Compound	Symmetry	Case	Theory	Remark	Result
L12 trinickel aluminide(311) surface	-	5.3 Å slab	HSEsol	doubtful: it includes the strain energy of another functional's geometry	surface energy σ 2.44 J m-2
Ga2SiTe	I-42d, tetragonal	-	DFT (r2SCAN)	-	single-crystal elastic constant C33 92.50 GPa; single-crystal elastic constant C44 44.69 GPa; Poisson's ratio (Hill) 0.242; speed of sound (longitudinal, polycrystalline) 4.694 km/s; polycrystalline shear wave velocity 2.737 km/s; Θ_D (elastic) 305.9 K
Hg2SnSiAs4(100) surface	I-4, tetragonal	15.0 Å slab	HISS	-	E_vac − E_CBM 4.08 eV
L21 MnCo2Sn	-	substitutional Ga impurity at the Sn site (GaSn), 25% Ga doping	DFT (LDA)	-	electronic DOS in a window of about ±0.4 eV centered on the Fermi energy 0.558 states/eV per atom; spin polarisation in the vicinity of the Fermi level 40.55 %; total magnetic moment per cell 19.08 Bohr magnetons; maximum atom-resolved spin moment 3.077 Bohr magnetons
Mg2La3Pt2AuIn	Amm2	(010) surface, 19.7 Å film	v2-sregTM	-	electronic DOS in a window of about ±0.2 eV centered on the Fermi energy 0.778 states/eV per atom
B2 ruthenium aluminide	Pm-3m, cubic	substitutional Gd impurity at the Ru site (GdRu), 12.5% Gd doping	DFT-PBEsol	-	a 3.046 Å; mean dopant-site bond length (CN = 8) 2.834 Å; lattice volume change on a per-atom basis 7.251 %
SnSi4C(100) surface	Imm2, orthorhombic	7.1 Å slab	DFT (r2SCAN)	-	mean NN distance 2.145 Å; slab thickness d between the centres of the outermost atoms 6.045 Å; min. internuclear distance 1.818 Å
Rb2TcBr2I4	C2/m	(001) surface, 12.6 Å film	DFT (r2SCAN)	-	surface energy σ 0.08 J m-2